Computed values

* BiZrHf₂ (P4/mmm): DFT-r2SCAN colour CIELAB (L*) 77, colour CIELAB (a*) -3, colour CIELAB (b*) -1, colour CIELAB (C*) 3
* NiLaN₃ (Cmmm): DFT-r2SCAN colour CIELAB (L*) 72, colour CIELAB (a*) 2, colour CIELAB (b*) 0.00, colour CIELAB (C*) 2
* Ga₈Pt₂Rh (C2/m): DFT-r2SCAN colour CIELAB (L*) 79, colour CIELAB (a*) 0.00, colour CIELAB (b*) 2, colour CIELAB (C*) 2
* Pt2CdZn (P4/mmm): DFT-r2SCAN colour CIELAB (L*) 81, colour CIELAB (a*) 0.00, colour CIELAB (b*) 7, colour CIELAB (C*) 7
* Zr4Ni2H9 (P-1): DFT-r2SCAN colour CIELAB (L*) 74, colour CIELAB (a*) 0.00, colour CIELAB (b*) 4, colour CIELAB (C*) 4
* Mg₄YBa (F4̄3m): DFT-r2SCAN colour CIELAB (L*) 72, colour CIELAB (a*) 11, colour CIELAB (b*) -11, colour CIELAB (C*) 16
* GaNbTi (P6₃/mmc): DFT-r2SCAN colour CIELAB (L*) 80, colour CIELAB (a*) -1, colour CIELAB (b*) 2, colour CIELAB (C*) 2
* Pd₅NiSe₈ (F4̄3m): DFT-r2SCAN colour CIELAB (L*) 79, colour CIELAB (a*) 9, colour CIELAB (b*) 3, colour CIELAB (C*) 10
* NbTi₄SiSb₂ (I4/mcm): DFT-r2SCAN colour CIELAB (L*) 74, colour CIELAB (a*) 3, colour CIELAB (b*) 0.00, colour CIELAB (C*) 3
* AgSbSe₂ (I4₁/amd): DFT-r2SCAN colour CIELAB (L*) 81, colour CIELAB (a*) 2, colour CIELAB (b*) -2, colour CIELAB (C*) 2
* Al₂ZnAu₇ (I4/mmm): DFT-r2SCAN colour CIELAB (L*) 92, colour CIELAB (a*) 0.00, colour CIELAB (b*) 8, colour CIELAB (C*) 8
* Mo₂NbZr (P4/mmm): DFT-r2SCAN colour CIELAB (L*) 78, colour CIELAB (a*) 3, colour CIELAB (b*) 1, colour CIELAB (C*) 3
* Zn₉Pd₂La (I4₁/amd): DFT-r2SCAN colour CIELAB (L*) 84, colour CIELAB (a*) -3, colour CIELAB (b*) 7, colour CIELAB (C*) 8
* orthorhombic perovskite NbEuO₃: DFT-r2SCAN colour CIELAB (L*) 60, colour CIELAB (a*) 12, colour CIELAB (b*) 55, colour CIELAB (C*) 57
* Sr2IrGa6 (P-3m1): DFT-r2SCAN colour CIELAB (L*) 83, colour CIELAB (a*) -1, colour CIELAB (b*) 10, colour CIELAB (C*) 10
* C14 Mn₂Pr (P6₃/mmc): DFT-r2SCAN colour CIELAB (L*) 81, colour CIELAB (a*) 2, colour CIELAB (b*) 4, colour CIELAB (C*) 4
* ScHfRu (Amm2): DFT-r2SCAN colour CIELAB (L*) 77, colour CIELAB (a*) 3, colour CIELAB (b*) 3, colour CIELAB (C*) 4
* ZrRh2Pt (P4/mmm): DFT-r2SCAN colour CIELAB (L*) 77, colour CIELAB (a*) -4, colour CIELAB (b*) -7, colour CIELAB (C*) 8
* ZnCu₂Ca₂ (C2/c): DFT-r2SCAN colour CIELAB (L*) 88, colour CIELAB (a*) -4, colour CIELAB (b*) 8, colour CIELAB (C*) 9
* NiFe₂Mo (I4̄m2): DFT-r2SCAN colour CIELAB (L*) 81, colour CIELAB (a*) 0.00, colour CIELAB (b*) -4, colour CIELAB (C*) 4
* Pt₃Mg (I4/mmm): DFT-r2SCAN colour CIELAB (L*) 85, colour CIELAB (a*) -2, colour CIELAB (b*) 2, colour CIELAB (C*) 3
* ZrZnIn (Amm2): DFT-r2SCAN colour CIELAB (L*) 74, colour CIELAB (a*) 0.00, colour CIELAB (b*) -1, colour CIELAB (C*) 1
* Au₂Pt₇Ca₃ (R3̄m): DFT-r2SCAN colour CIELAB (L*) 82, colour CIELAB (a*) 1, colour CIELAB (b*) 6, colour CIELAB (C*) 6
* La4PtGa3 (Pmm2): DFT-r2SCAN colour CIELAB (L*) 79, colour CIELAB (a*) 0.00, colour CIELAB (b*) 4, colour CIELAB (C*) 4